Computed values

When CaNbVIr2 (I-4m2, tetragonal) is calculated with r²SCAN, the plasma energy is 3.11 eV, the v_F,rms is 3.37 ×10⁵ m/s, the figure of merit ρ_0λ is 18.6 ×10⁻¹⁶ Ω m², the minimum plasma frequency is 3.10 eV, the max. plasma freq. is 3.14 eV and the best-axis ρλ is 16.1 ×10⁻¹⁶ Ω m².
We ran r²SCAN on Mo6AlGe (Pm-3, cubic) and found that its plasma energy is 5.08 eV, its v_F,rms is 5.42 ×10⁵ m/s and its figure of merit ρ_0λ is 10.7 ×10⁻¹⁶ Ω m².
We ran r²SCAN on Mn2Fe4Ge2C (Fmmm, orthorhombic) and found that its plasma energy is 2.43 eV, its v_F,rms is 2.60 ×10⁵ m/s, its figure of merit ρ_0λ is 23.8 ×10⁻¹⁶ Ω m², its minimum plasma frequency is 2.15 eV, its max. plasma freq. is 2.80 eV and its best-axis ρλ is 20.0 ×10⁻¹⁶ Ω m².
When Hf2Rh5Au (Pbam, orthorhombic) is calculated with r²SCAN, the plasma energy is 4.49 eV, the v_F,rms is 4.20 ×10⁵ m/s, the figure of merit ρ_0λ is 10.9 ×10⁻¹⁶ Ω m², the minimum plasma frequency is 4.04 eV, the max. plasma freq. is 4.81 eV and the best-axis ρλ is 9.38 ×10⁻¹⁶ Ω m².